DFT results

| crystal | symmetry | functional | result |
|---|---|---|---|
| CuAu6Sn | P4/mmm, no. 123 | r²SCAN | unscreened free-carrier plasma energy ħω_p 6.99 eV; localized surface plasmon resonance quality factor −ε1/ε2 at 633 nm 0.81; solar-weighted absorptance of an optically thick sample 25 %; luminous transmittance of a 10 nm thick film 32 %; hyperbolic spectral bandwidth Δ(ħω) 0.00 eV; avg. Im ε_inter for λ from 800 to 2500 nm 34 |
| AmOBr | P4/nmm, no. 129 | r²SCAN | unscreened free-carrier plasma energy ħω_p 0.52 eV; minimum Drude plasma frequency over polarization directions 0.03 eV; energy of the lowest-lying plasmon 13.74 eV; solar-weighted absorptance of an optically thick sample 87 %; luminous transmittance of a 10 nm thick film 94 %; hyperbolic spectral bandwidth Δ(ħω) 0.00 eV |
| SrY2Ga6 | P6/mmm | r²SCAN | unscreened free-carrier plasma energy ħω_p 3.69 eV; energy of the lowest-lying plasmon 13.50 eV; localized surface plasmon resonance quality factor −ε1/ε2 at 633 nm 0.17; solar-weighted absorptance of an optically thick sample 51 %; luminous transmittance of a 10 nm thick film 36 %; hyperbolic spectral bandwidth Δ(ħω) 0.00 eV |
| Rh5Zn2SnB2 | P4/mbm, no. 127 | r²SCAN | unscreened free-carrier plasma energy ħω_p 2.78 eV; minimum Drude plasma frequency over polarization directions 2.37 eV; energy of the lowest-lying plasmon 16.30 eV; solar-weighted absorptance of an optically thick sample 46 %; luminous transmittance of a 10 nm thick film 25 %; hyperbolic spectral bandwidth Δ(ħω) 0.00 eV |
| YZrMo4 | F-43m | r²SCAN | unscreened free-carrier plasma energy ħω_p 5.01 eV; energy of the lowest-lying plasmon 10.20 eV; localized surface plasmon resonance quality factor −ε1/ε2 at 633 nm 0.11; solar-weighted absorptance of an optically thick sample 33 %; luminous transmittance of a 10 nm thick film 11 %; avg. Im ε_inter for λ from 800 to 2500 nm 48 |
| LaY2Al9 | R-3m | r²SCAN | unscreened free-carrier plasma energy ħω_p 3.53 eV; minimum Drude plasma frequency over polarization directions 3.21 eV; energy of the lowest-lying plasmon 14.26 eV; localized surface plasmon resonance quality factor −ε1/ε2 at 633 nm 0.39; solar-weighted absorptance of an optically thick sample 32 %; luminous transmittance of a 10 nm thick film 17 % |
| Hf2ZrNi2 | P4/mbm, no. 127 | r²SCAN | unscreened free-carrier plasma energy ħω_p 2.93 eV; minimum Drude plasma frequency over polarization directions 2.39 eV; energy of the lowest-lying plasmon 15.43 eV; localized surface plasmon resonance quality factor −ε1/ε2 at 633 nm 0.33; solar-weighted absorptance of an optically thick sample 37 %; luminous transmittance of a 10 nm thick film 23 % |
| Ca2NiAs2 | C2/m, no. 12 | r²SCAN | unscreened free-carrier plasma energy ħω_p 2.63 eV; minimum Drude plasma frequency over polarization directions 1.08 eV; energy of the lowest-lying plasmon 14.61 eV; solar-weighted absorptance of an optically thick sample 59 %; luminous transmittance of a 10 nm thick film 37 %; hyperbolic spectral bandwidth Δ(ħω) 0.41 eV |
| Pd9Sn2Te | P4/mmm | r²SCAN | unscreened free-carrier plasma energy ħω_p 3.25 eV; minimum Drude plasma frequency over polarization directions 2.30 eV; energy of the lowest-lying plasmon 20.98 eV; localized surface plasmon resonance quality factor −ε1/ε2 at 633 nm 0.21; solar-weighted absorptance of an optically thick sample 37 %; luminous transmittance of a 10 nm thick film 17 % |
| HfNb2Ga | Cmcm | r²SCAN | unscreened free-carrier plasma energy ħω_p 4.29 eV; minimum Drude plasma frequency over polarization directions 3.06 eV; energy of the lowest-lying plasmon 18.94 eV; localized surface plasmon resonance quality factor −ε1/ε2 at 633 nm 0.18; solar-weighted absorptance of an optically thick sample 37 %; luminous transmittance of a 10 nm thick film 22 % |
| Cu4ZnGe | Cmcm, no. 63 | r²SCAN | unscreened free-carrier plasma energy ħω_p 6.79 eV; minimum Drude plasma frequency over polarization directions 5.55 eV; energy of the lowest-lying plasmon 14.86 eV; localized surface plasmon resonance quality factor −ε1/ε2 at 633 nm 1.1; solar-weighted absorptance of an optically thick sample 23 %; luminous transmittance of a 10 nm thick film 27 % |
| Nd2CdGe2 | P4/mbm, no. 127 | r²SCAN | unscreened free-carrier plasma energy ħω_p 2.70 eV; minimum Drude plasma frequency over polarization directions 2.48 eV; energy of the lowest-lying plasmon 14.03 eV; solar-weighted absorptance of an optically thick sample 51 %; luminous transmittance of a 10 nm thick film 21 %; hyperbolic spectral bandwidth Δ(ħω) 0.00 eV |
| YMg3Ag | P21/m, no. 11 | r²SCAN | unscreened free-carrier plasma energy ħω_p 3.66 eV; minimum Drude plasma frequency over polarization directions 3.21 eV; energy of the lowest-lying plasmon 10.65 eV; localized surface plasmon resonance quality factor −ε1/ε2 at 633 nm 0.56; solar-weighted absorptance of an optically thick sample 30 %; luminous transmittance of a 10 nm thick film 25 % |
| Zr | Ibam, no. 72 | r²SCAN | unscreened free-carrier plasma energy ħω_p 3.11 eV; minimum Drude plasma frequency over polarization directions 2.60 eV; energy of the lowest-lying plasmon 9.97 eV; localized surface plasmon resonance quality factor −ε1/ε2 at 633 nm 0.09; solar-weighted absorptance of an optically thick sample 39 %; luminous transmittance of a 10 nm thick film 16 % |
| CaPtGe | Pnma, no. 62 | r²SCAN | unscreened free-carrier plasma energy ħω_p 4.08 eV; minimum Drude plasma frequency over polarization directions 3.28 eV; energy of the lowest-lying plasmon 13.74 eV; localized surface plasmon resonance quality factor −ε1/ε2 at 633 nm 0.38; solar-weighted absorptance of an optically thick sample 43 %; luminous transmittance of a 10 nm thick film 47 % |
| LaRh2IrGa4 | R-3m, no. 166 | r²SCAN | unscreened free-carrier plasma energy ħω_p 4.21 eV; minimum Drude plasma frequency over polarization directions 2.15 eV; energy of the lowest-lying plasmon 14.66 eV; solar-weighted absorptance of an optically thick sample 46 %; luminous transmittance of a 10 nm thick film 29 %; hyperbolic spectral bandwidth Δ(ħω) 0.00 eV |